Simulation summary

Neutral antisite Nb on the Te sublattice (4-fold site) in NbCoTe2 in P3m1 (36-atom cell, from the pure elements) was studied in vdW-DF2 (remark: doubtful: it includes the strain energy of another functional's geometry), where its formation energy equals 3.59 eV.